DFT results

Task: estimate the DFT-r2SCAN result for monoclinic Mg2AsO4F (Cc) (remark: signs depend on the cell's orientation).
Answer: electronic contribution to the Pockels coefficient r11 -0.16 pm/V, electronic contribution to the Pockels coefficient r33 -0.03 pm/V, electronic contribution to the Pockels coefficient r23 0.00 pm/V, electronic contribution to the Pockels coefficient r21 -0.09 pm/V, electronic contribution to the Pockels coefficient r13 0.06 pm/V and electronic contribution to the Pockels coefficient r31 0.01 pm/V